Calculated properties

trigonal InGa2Al3As6 in No. 156 by AK13 => computed electronic band gap 1.4 eV
monoclinic C34H16 in No. 14, -1.5% biaxial strain in the (001) plane by RS-DDH => computed minimum vertical band gap 2.756 eV
NaAg2GaCl6 in R3 by LDA (remark: doubtful) => directionally averaged hole effective mass (harmonic mean) 2.919 mₑ
orthorhombic LaZn2 in No. 74, +0.75% biaxial strain in the (010) plane by PBEsol => N(E) within ~0.2 eV of E_F 0.815 states/eV per atom, strain energy 0.205 meV atom⁻¹, mean in-plane stress σ_∥ (positive = tensile) 0.620 GPa
tetragonal Na5CuO2Te in No. 123, +1.2% shear strain between [100] and [001] by MACE-MPA-0 (machine-learned potential) => strain energy 0.110 meV atom⁻¹, shear stress component 0.137 GPa
tetragonal Y5LiIn4 in No. 123, +1.6% uniaxial strain along [100] by PET-OMat-S (machine-learned potential) => atomic volume 26 Å³/atom
rhombohedral BiAlO3, -0.5% biaxial strain in the (11-20) plane by r2SCAN => computed electronic band gap 3.3 eV
tetragonal ordered Al0.6Ga0.4N in No. 119 by r2SCAN => effective mass of electrons 0.28 mₑ
tetragonal Ti4W5 in No. 139, +2.4% uniaxial strain along [100] by PET-MAD-S 1.6 (machine-learned potential) => atomic volume 16 Å³/atom
rhombohedral InBiSe2 in No. 160, +0.5% uniaxial strain along [1-100] by r2SCAN+rVV10 => computed electronic band gap 0.5 eV
CsKMoOF5 in Imm2, +2% biaxial strain in the (010) plane by PBEsol => computed electronic band gap 1.1 eV
cubic CoCu4In in No. 216 by r2SCAN (remark: doubtful: the cells may be in different spin or electronic states, so their differences needn't come from the stated change) => spin polarization near E_F -60.74 %, maximum spin magnetic moment on a single atom 1.794 Bohr magnetons
C6H11AuCl2S3 in P212121, +2% uniaxial strain along [001], other dimensions held by rVV10 => directionally averaged hole effective mass (harmonic mean) 4.936 mₑ, strain energy 0.322 meV atom⁻¹, uniaxial stress σ (positive in tension) 0.408 GPa
monoclinic Fe2Pt2PdNi2 in No. 12 by PBEsol => atomic volume 13 Å³/atom
trigonal TiMoSe2Te2 in No. 156, +2.4% biaxial strain in the (0001) plane by r2SCAN+rVV10 => strain along the (0001) plane normal -1.282 %
anatase titania, -2% biaxial strain in the (001) plane by Buckingham (force field) => strain energy 12.57 meV atom⁻¹, mean in-plane stress σ_∥ (positive = tensile) -9.015 GPa
tetragonal Ti2TaMo5 in No. 131 by EAM (force field) => atomic volume 16 Å³/atom
Na2ZnCdAs2 in P-4m2 by PBEsol => computed electronic band gap 0.0 eV
BaSbTe2F in C2/m by PET-MAD-S 1.6+D3(BJ) (machine-learned potential) => heat of formation -1.8 eV atom⁻¹
MnFe4Co2Pd in I4/mmm by r2SCAN => softest optical mode frequency at q = 0 (negative if unstable) 117.1 cm⁻¹
trigonal V2Sn3Se10 in No. 164, at 4 GPa by r2SCAN => N(E) within ~0.4 eV of E_F 0.372 states/eV per atom, spin polarization near E_F 72.87 %, maximum spin magnetic moment on a single atom 1.567 Bohr magnetons
Rh4NiAg5 in P3m1 by PBEsol => heat of formation 0.2 eV atom⁻¹
trigonal BaIrSiO6 in No. 149, +6.75% shear strain between [0001] and [11-20] by PBEsol => computed electronic band gap 0.0 eV
orthorhombic BaPbBi2 in No. 63, on the lattice of BaSnBi2 by v2-sregTM (remark: doubtful) => N(E) within ~0.2 eV of E_F 0.417 states/eV per atom